DFT results

* B2 cobalt aluminide in Pm3̄m: EAM (force field) (remark: without LO-TO splitting) ω_max(Γ) 373 cm-1
* Ta3Ru2Al in P4/mmm: LDA mean density of states in a window of roughly ±0.2 eV centred on E_F 0.704 states/eV per atom